Q: What does r²SCAN give for ScPdPtZn (F-43m)?
A: The ΔH_f is -0.94 eV atom⁻¹.

Q: What does r²SCAN give for Ta3Mo5 (Im-3m)?
A: The ν_VRH is 0.328, the polycrystalline longitudinal sound velocity is 5.420 km s⁻¹, the aggregate shear-wave velocity V_S is 2.744 km s⁻¹ and the Debye temperature from elastic constants is 360.1 K.

Task: estimate the r²SCAN result for Co2In3 (P-3m1).
Answer: density of states within about 0.2 eV of the Fermi energy 0.586 states/eV per atom, near-E_F spin polarization -52.99 % and largest on-site spin moment 1.201 Bohr magnetons

Task: estimate the optPBE-vdW result for gallium niobate (GaNbO4) (Pnc2) (remark: doubtful).
Answer: average electron effective mass 1.39 m0

Task: estimate the GGA-PBEsol result for ZnGeSb (P-3m1).
Answer: ΔH_f 0.13 eV atom⁻¹

Task: estimate the r²SCAN result for CsAlS2 (C2/c) ([010] axis strained uniaxially by +1.6%).
Answer: total energy per atom referenced to zero strain 0.455 meV/atom and axial stress under uniaxial loading (tensile positive) 0.290 GPa

Q: What does DD-RSH-CAM give for Ca4PbTe5 (I4/mmm)?
A: The computed band gap is 1.72 eV.

Q: What does GGA-PBEsol give for InAl2BP4 (Amm2) (remark: without LO-TO splitting)?
A: The highest phonon wavenumber at q = 0 (without LO–TO splitting) is 591 cm^-1.

Q: What does GGA-PBEsol give for MgHgS2 (P-4m2)?
A: The K_0 is 59 GPa.

Task: estimate the TASK result for SrCaCl4 (P4/mmm) (1/1 superlattice) (remark: doubtful).
Answer: harmonic mean of the directional hole effective masses 1.078 m0

Task: estimate the MACE-MPA-0+D3(BJ) (machine-learned potential) result for Cs2AcLaTeS3 (Pm).
Answer: lowest zone-centre optic mode frequency (negative when imaginary) 35.15 cm^-1

Task: estimate the MACE-MPA-0 (machine-learned potential) result for Ag2ZnGa (Cmmm).
Answer: Hill shear modulus 12.00 GPa, VRH Young's modulus 33.97 GPa, ν_VRH 0.416, polycrystalline longitudinal sound velocity 3.108 km s⁻¹, aggregate shear-wave velocity V_S 1.179 km s⁻¹ and Debye temperature from elastic constants 155.3 K

Q: What does GGA-PBEsol give for tellurium (Te) (Pm-3m) (under an applied pressure of 3 GPa) (remark: doubtful)?
A: The resistivity ρ at 300 K is 9.4 μΩ-cm.

Q: What does r²SCAN give for Sr2Ru4Si2AsP (Amm2)?
A: The mass density is 6.697 g cm⁻³, the mean nearest-neighbour distance is 2.523 Å, the a is 5.913 Å, the b is 5.911 Å, the lattice parameter c is 10.52 Å and the mean nearest-neighbour (NN) distance of phosphorus for a coordination number of 4 is 2.308 Å.

Task: estimate the DFT-LDA result for TaVMoRu (P4mm).
Answer: volume 14.5 A^3/atom

Q: What does GGA-PBEsol give for Hf4PtZn (P4/mmm) (remark: without LO-TO splitting)?
A: The highest phonon wavenumber at q = 0 (without LO–TO splitting) is 174 cm^-1.

Task: estimate the GGA-PBEsol result for InScAl3N5 (R3m).
Answer: K_0 170 GPa

Task: estimate the WC result for CsIn4I5 (I4/m) (remark: doubtful: it includes the strain energy of another functional's geometry).
Answer: ΔH_f -0.73 eV atom⁻¹

Task: estimate the HISS result for Y6BiO12 (R-3) ([0001] axis strained uniaxially by -2.4%).
Answer: volume 13.5 A^3/atom

Task: estimate the r²SCAN result for K6S2Se (I4/mmm).
Answer: lowest zone-centre optic mode frequency (negative when imaginary) 57.60 cm^-1, κ_l,avg (300 K) 2.588 W m⁻¹ K⁻¹, basal-plane (⊥ c) lattice thermal conductivity at T = 300 K 2.887 W m⁻¹ K⁻¹, c-axis lattice thermal conductivity at 300 K 1.991 W m⁻¹ K⁻¹ and orientation-averaged phonon thermal conductivity at 300 K for isotopically pure material 2.605 W m⁻¹ K⁻¹

Task: estimate the RS-DDH result for Cs2MnCl4Br2 (I4/mmm).
Answer: largest on-site spin moment 3.361 Bohr magnetons

Q: What does GGA-PBEsol give for Ta3WSi2 (Fmm2)?
A: The density of states within about 0.2 eV of the Fermi energy is 0.733 states/eV per atom, the intraband plasma frequency ω_p (isotropic average) is 3.977 eV and the direction-averaged ρλ is 12.47 10⁻¹⁶ Ω m².

Task: estimate the HISS result for Sn2Pb9Si (P3m1).
Answer: computed band gap 0.00 eV

Task: estimate the HSE result for In4Sb3Se (Pmm2) (remark: without LO-TO splitting).
Answer: highest phonon wavenumber at q = 0 (without LO–TO splitting) 151 cm^-1

Task: estimate the r²SCAN+D3(BJ) result for HfNb2N (P4/nmm).
Answer: density of states within about 0.2 eV of the Fermi energy 0.756 states/eV per atom

Q: What does r²SCANh give for lead metatantalate (PbTa2O6) (P4/mmm)?
A: The computed band gap is 3.33 eV.

Task: estimate the rVV10 result for W2O2I3Br5 (P1).
Answer: average electron effective mass 0.45 m0

Task: estimate the HSE result for SrCaS2 (P4/mmm) (under biaxial strain of +1.5% in the (001) plane).
Answer: computed lowest direct band-gap energy E_dir 3.436 eV

Task: estimate the r²SCAN result for Ce4Mn4SiGe3 (I4mm) (under an applied pressure of 15 GPa) (remark: without LO-TO splitting).
Answer: highest phonon wavenumber at q = 0 (without LO–TO splitting) 403 cm^-1

Q: What does PBEsol on HSE06 bands + spin-orbit coupling give for GaAl2As3 (I-4m2)?
A: The hole mobility within the (001) plane at 300 K is 246.7 cm²/Vs, the hole mobility along the c axis at 300 K is 245.8 cm²/Vs, the hole mobility along the stress direction at 300 K is 245.8 cm²/Vs and the 300 K mobility of holes averaged over directions perpendicular to the stress is 246.7 cm²/Vs.

Q: What does r²SCAN give for Cd4Hg2S3Se3 (Cm)?
A: The harmonic mean of the directional hole effective masses is 0.225 m0 and the highest Γ-point phonon frequency of the simulation cell is 280.0 cm^-1.

Task: estimate the GGA-PBEsol result for Mn2C (I4/mcm).
Answer: net magnetic moment μ 0.18 μB/atom